DFT results

1. the reaction HCOOH* → COOH* + H* on Mo(110) precovered with 1.7 PhEt per nm², 1.75 nm² cell, PhEt: ethylbenzene: optB88-vdW//rev-vdW-DF2 (remark: the same calculation in rev-vdW-DF2 missed its lab check on clean surfaces' barriers; the barrier may be too high, as the path starts above the reactants' lowest state; the search may have missed a lower arrangement of the layer) activation energy (Ea) relative to the adsorbed reactant state 0.54 eV, activation barrier for the back reaction starting from separately adsorbed products 1.03 eV